Simulation summary

* Ca(N3)2 (Fddd, #70): r2SCAN meta-GGA net moment 0.00 μB/atom
* Ag3ZnIn (P21/m, #11): r2SCAN meta-GGA net moment 0.00 μB/atom
* antiperovskite Mn3SnN (Pm-3m): r2SCAN meta-GGA (remark: the magnetic order is undecided) net moment 0.00 μB/atom; vs lab value: saturation moment per atom = 0.396 μB (perovskite, ferromagnetic, per Mn atom)
* CoRu2S4 (R3m): r2SCAN meta-GGA (remark: the magnetic order is undecided) net moment 0.00 μB/atom
* Pb2ZrTiO6 (P4mm, #99): r²SCAN+rVV10 net moment 0.00 μB/atom
* Al2Ge4O10(O2) (P-1, #2): r²SCAN+rVV10 net moment 0.00 μB/atom
* Hg4In2O7 (P63/mmc, #194): r2SCAN meta-GGA net moment 0.00 μB/atom
* La5ZnTe4 (I4/m, #87): r²SCAN+rVV10 net moment 0.00 μB/atom
* Sc2OsPb (P4/mmm, #123): r²SCAN+rVV10 net moment 0.00 μB/atom
* FeSi-type RuSi: HSE06 hybrid DFT net moment 0.00 μB/atom
* HoAsO4 (I41/a): r²SCAN+rVV10 (remark: 4f moments left out) net moment 0.00 μB/atom
* Zr2Au (C2/m, #12): r2SCAN meta-GGA net moment 0.00 μB/atom
* CrVO4-type InPO4: r2SCAN meta-GGA net moment 0.00 μB/atom
* La3GaO6 (Cmc21): r2SCAN meta-GGA net moment 0.00 μB/atom
* PdAuO2 (C2/m, #12): r2SCAN meta-GGA net moment 0.00 μB/atom
* Li3Mg4Ga (R-3m, #166): r²SCAN+rVV10 net moment 0.00 μB/atom